Calculated properties

crystal	symmetry	case	functional	remark	result
OH-terminated α-cristobalite SiO₂(101) bearing 4.9 single Si–OH groups per square nanometer	-	N atom (in C10H29N4Ta; bonded to C and Ta) of reacted Ta(NtBu)(NMe2)3 (turned into C10H29N4Ta (with H2 from the slab, on O)), at a coverage of 0.61/nm²	r2SCAN+rVV10	other products may be lower	interatomic distance between bonded N and C atoms 1.45 Å; interatomic distance between bonded N and Ta atoms 1.76 Å; perpendicular height above the outermost heavy atom of the adsorbate-free substrate 2.9 Å
amorphous In-Zn-O with In:Zn = 5:1	-	O atom (bonded to 2 In and 2 Zn; 3.03 Å from the defect) at an O vacancy (charge +2; the missing O was bonded to 4 In; nearest metals In at 2.3 Å, In at 2.5 Å, In at 2.6 Å, In at 2.7 Å and Zn at 3.2 Å)	HSE06 on r2SCAN geometries	such values missed their lab check; a learned potential made the glass; the sign means little, as η is near 1	¹⁷O NMR quadrupolar coupling parameter C_Q -2.32 MHz
hexagonal SnZnCa	#186	r2SCAN-relaxed structure	LAK	-	Sharvin conductance per unit area through the (0001) plane 0.0562 ×10¹⁵ S/m²; Sharvin conductance per unit area through the (101̄0) plane 0.0855 ×10¹⁵ S/m²; Sharvin conductance per unit area through the (112̄0) plane 0.0866 ×10¹⁵ S/m²; Sharvin conductance per unit area through the (101̄1) plane 0.0801 ×10¹⁵ S/m²
W(C₆H₆)₂/SiCl₄/H₂ thermal ALD of WSi₂ (dosed in that order) on Si-terminated t-WSi₂(112) (t = tetragonal)	-	doses: 10 Pa for 2 s then 100 Pa for 10 s then 100 Pa for 10 s, with 5 s purges	a mean-field microkinetic model on RPBE//rev-vdW-DF2 (worse than guessing on published processes)	this model missed its lab check; the model has no sink for the precursor's carbon, so any that stays limits growth; some by-products' volatility is assumed; no growth of WSi2; that may be false, as this functional puts deposition too far uphill	net growth per cycle (GPC) of Si at 100 °C 0.00 atoms/nm²; net growth per cycle (GPC) of W at 100 °C 0.00 atoms/nm²; net growth per cycle (GPC) of Si at 200 °C 0.00 atoms/nm²; net growth per cycle (GPC) of W at 200 °C 0.00 atoms/nm²; net growth per cycle (GPC) of Si at 300 °C 0.00 atoms/nm²; net growth per cycle (GPC) of W at 300 °C 0.00 atoms/nm²
substrate-free Hf₀.₅Zr₀.₅O₂ film with a thickness of 2 cation layers, cut parallel to the (111) plane of the polar Pca21 crystal	-	polar axis: c, ordering: alternate Hf/Zr planes, positive face: F⁻ added, negative face: O → F, count on each face: 1 per 45 Å² cell	r2SCAN+rVV10	not checked against measurements	effective coordination number (ECN) in cation layer 1, counting from the positively polarised face 5.7; effective coordination number (ECN) in cation layer 2, counting from the positively polarised face 5.8
AlBr adsorbed on Al-terminated Al3Ti(110)	-	-	rev-vdW-DF2	-	d(Al_ads–Ti_surf), shortest 2.53 Å; minimum Al(ads)-Al(surf) bond distance 2.91 Å; intra-adsorbate Al–Br bond length 2.28 Å
clean TiN(100)	-	MoO2Cl2 adsorbed on a full inhibitor layer of 1,3-dimethylimidazol-2-ylidene (bound by IMe → C5H7N2* + ½ H2; 3.4 per nm²), less one molecule per cell,, 1.78 nm² periodic slab model	r2SCAN+rVV10	its electronic state is in doubt	closest Mo···N contact, Mo of the molecule to N of the surface 2.17 Å; closest O···Ti contact, O of the molecule to Ti of the surface 1.90 Å; vertical position of the precursor's Mo atom relative to the topmost non-hydrogen atom of the unperturbed layer, positive above -2.4 Å; Q_Bader(adsorbate) -1.59 e
3C-SiC	F-43m	vacancy of C next to a vacancy of Si, 3C polytype, charge +1, spin 3/2, about C3v symmetry, nucleus: C with 4 Si at 1.88 to 1.89 Å, 2.92 Å from the atom with the most spin, mean of 6 alike	DD-PBE0 on HSE06 geometries	a state with opposed spins is lower; not HSE06's ground state	isotropic ¹³C hyperfine coupling constant 5.58 MHz; axial component b of the carbon-13 hyperfine tensor (A∥ = a + 2b) 1.62 MHz; integrated spin magnetization in the atom's Voronoi volume 0.043 electrons
zincblende SiGe	-	N on the Si site, an ordered alloy, charge 0, spin 1/2, about Td symmetry, nucleus: Si with 4 Ge at 2.39 to 2.44 Å, 2.44 Å from the atom with the most spin, mean of 12 alike	r2SCAN on HSE06 geometries	-	integrated spin magnetization in the atom's Voronoi volume 0.015 electrons
amorphous Si3N4 with 4.3 NH2 and 4.3 NH per nm²	-	reaction [C5H9O2]* + MoO2Cl2 → Cl* + [C5H9O2]MoO2Cl at a full inhibitor layer of pivalic acid (bound by tBuCOOH + NH2* → C5H9O2* + NH3; 3.4 per nm²), 1.16 nm² cell, gas at 10 Pa	transition-state theory on r2SCAN+rVV10	not checked against measurements; a higher saddle may lie on the way; an unconfirmed saddle; its edge-sharing tetrahedra may be unusually reactive; one patch of a glass that a learned potential made; the by-product is still bonded; the slab has a lower form; with estimated vibrations	log10 of the site-normalised net rate (s⁻¹) at 250 °C, parallel reactions not considered -20.1; log10 of the site-normalised net rate (s⁻¹) at 400 °C, parallel reactions not considered -15.7; log10 of the site-normalised net rate (s⁻¹) at 550 °C, parallel reactions not considered -12.8
amorphous multicomponent oxide with In, Ga and Zn cations in a mole ratio of 1:3:2	-	Ga atom (bonded to 5 O; 3.84 Å from the defect) at an O vacancy holding one H (charge -1; as H on metal; the missing O was bonded to 1 In, 1 Ga and 2 Zn; nearest metals Zn at 1.4 Å, Ga at 1.6 Å, Zn at 2.3 Å, In at 2.4 Å and Ga at 3.4 Å)	HSE06 on r2SCAN geometries	such values missed their lab check; a learned potential made the glass; it may ionize in a larger cell; metals trap two of the electrons, and in HSE06 such forms are almost never as stable as charge +1	⁷¹Ga quadrupolar coupling constant C_Q 14.9 MHz
WC	P-6m2	free-standing 4.97 nm thick (0001) film, 35 atomic layers, both faces W-terminated, 300 K, current along [11-20]	PBEsol + non-self-consistent spin-orbit coupling on rescaled r2SCAN geometries	not checked against measurements	width-normalized ballistic conductance 20.3 G₀/nm; ballistic conductance normalised to cross-sectional area 0.319 ×10¹⁵ S/m²; Sharvin conductance per unit area relative to the bulk value 1.07; electrical conductivity normalized to the bulk value for the same constant relaxation time 1.03
SbH₃ adsorbate on a hydroxylated α-Al₂O₃(0001) surface with a bridging OH coverage of 15.3 per nm²	-	non-dissociative adsorption, θ = 0.73 nm⁻²	r2SCAN+rVV10	-	net Bader charge of the adsorbate 0.01 e; shift in the local vacuum level above the surface upon adsorption 0.22 eV
gas-phase ion-pair formation e⁻ + Si(CH2SiMe3)Cl3 → SiCl3⁻ + CH2SiMe3⁺ (rearranged) + e⁻	-	-	PBE0-D3(BJ)//ωB97X-D3(BJ)	not checked against measurements	thermochemical threshold at 0 K 7.52 eV
gas-phase reaction Si(NHEt)(NMe2)3 → Si(NMe2)3 + NHEt	-	-	a collision-limit estimate on PBE0-D3(BJ)	not checked against measurements	maximum possible log10 k∞ at 200 °C, k∞ in s⁻¹ -25.0; maximum possible log10 k∞ at 300 °C, k∞ in s⁻¹ -17.0; maximum possible log10 k∞ at 400 °C, k∞ in s⁻¹ -11.4
HfF₄(CO)(g) dissociating to HfF₄(g) and CO(g)	-	-	r2SCAN-D4//ωB97X-D3(BJ)	not checked against measurements	bond dissociation energy (BDE) at 0 K 0.32 eV
wurtzite aluminium nitride	-	Al vacancy, charge -2, spin 1/2, about Cs symmetry, nucleus: Al with 4 N at 1.86 to 1.90 Å, 1.88 Å from the atom with the most spin	DD-PBE0 on HSE06 geometries	the isotropic part lacks core polarization	²⁷Al Fermi contact coupling A_iso -25.7 MHz; b(²⁷Al) = (A_∥ − A_iso)/2 1.20 MHz
cubic copper	#225	Cl–Cl solute pair (both atoms on Cu lattice sites), separated by 3.19 Å, their lattice sites by 3.57 Å, 4 host atoms adjacent to both, 108-site supercell	PBEsol on rescaled r2SCAN geometries	the same calculation in r2SCAN missed its lab check on indium's pairs in Cu and Ag; the interaction reaches far, so further shells and periodic images may matter	E_b (positive if bound) 0.284 eV
wurtzite gallium mononitride	-	vacancy–Li complex (V_{N}–Li_{Ga}), total magnetization (μB): 1 for q = 0, 0 for q = -1, metastable minimum for q = -1	DFT-HSE06	one charge is never the lowest (negative U); such values missed their lab check	E(q = 0, R_eq of q = -1) − E(q = 0, R_eq of q = 0) 0.89 eV; dimensionless Huang–Rhys coupling constant S for the defect relaxing in charge state 0 from its charge -1 geometry 37; effective phonon energy at charge 0, 0/-1 configuration coordinate 21 meV; E(q = -1, R_eq of q = 0) − E(q = -1, R_eq of q = -1) 1.02 eV; dimensionless Huang–Rhys coupling constant S for the defect relaxing in charge state -1 from its charge 0 geometry 37; effective phonon energy at charge -1, 0/-1 configuration coordinate 25 meV
amorphous In-Ga-O with In:Ga = 1:5	-	Ga atom (bonded to 5 O; 1.98 Å from the defect) at an O vacancy (charge +2; the missing O was bonded to 3 Ga; nearest metals Ga at 2.0 Å, Ga at 2.1 Å, Ga at 2.5 Å, In at 3.0 Å and Ga at 3.3 Å)	DFT-r2SCAN	not checked against measurements; a learned potential made the glass; without the cell's charged background, about 0.2 eV higher per unit of positive charge; with the core hole its sign may differ	initial-state Ga 1s core-level binding energy shift relative to the Ga average in the defect-free film 0.76 eV; Ga 1s binding energy shift in the initial-state approximation, relative to the same atom without the defect 0.28 eV
substrate-free HfO₂ film with a thickness of 8 cation layers, cut parallel to the (110) plane of the polar Pca21 crystal	-	biaxially strained by -3%, bare surfaces, polar axis [001]	HSE06 on r2SCAN+rVV10 geometries	not checked against measurements; it may have no barrier to the lower form; only metastable	surface energy σ (mean of both faces, relative to the equally strained crystal) 1.83 J/m²; relative energy (unstrained monoclinic P21/c bulk taken as zero) 662.8 meV per cation; unsigned vacuum potential jump ΔV_vac between opposite faces 0.00 eV
pristine W(110)	-	reaction HfCl4 → HfCl3* + Cl* at a full inhibitor layer of pentanenitrile (bound by BuCN → C5H8N* + ½ H2; 2.7 per nm²), 1.48 nm² periodic slab model	rev-vdW-DF2//r2SCAN+rVV10	not checked against measurements	reaction energy to the adsorbed products, relative to the separated reactants -0.76 eV
AlCp adsorbed on Al-terminated γ-TiAl(110)	-	-	r2SCAN+rVV10//rev-vdW-DF2	the same calculation in rev-vdW-DF2 missed its lab check; the slab's lower magnetic state isn't used	formation energy (against AlCp(g)) -2.45 eV; formation energy relative to Al(s), CH₄(g) and H₂(g) 5.30 eV
Fe	Im-3m	C migration by the interstitial mechanism, ferromagnetic	PBEsol on rescaled RPBE geometries	the same calculation in RPBE missed its lab check on diffusivities	E_m (3D diffusion, without ZPE) 0.82 eV; 3D diffusion barrier with RPBE zero-point correction 0.79 eV